DFT results

Task: estimate the PET-OMAD-S+D3(BJ) (machine-learned potential) result for As at the Se position in ordered CdSe0.5Te0.5 [P3m1, trigonal] (1 in 9).
Answer: substitution energy 1.5 eV